DFT results

Crystal, Symmetry, Case, Method, Remark, Result
hexagonal osmium, P6_3/mmc, "vacancy-mediated migration of Be, on the Os sublattice, in a pair with one Os vacancy", r²SCAN, not checked against measurements, "3D migration barrier 2.44 eV; E_saddle,max (solute hops) − E_min (solute–vacancy pair) 0.48 eV; solute–vacancy binding enthalpy at 0 K (positive when the pair is bound) 0.29 eV"
"amorphous multicomponent oxide with In, Ga and Zn cations in a mole ratio of 1:1:2", -, "O atom (bonded to 2 In and 2 Zn; 3.64 Å from the defect) at interstitial H (charge +1; as a hydroxyl; nearest metals Zn at 2.4 Å, Zn at 2.6 Å, Zn at 2.8 Å, Ga at 2.9 Å and In at 3.0 Å)", HSE06 on r2SCAN geometries, such values missed their lab check; a learned potential made the glass; includes a lasting rearrangement of the glass, oxygen-17 quadrupolar coupling C_Q 2.72 MHz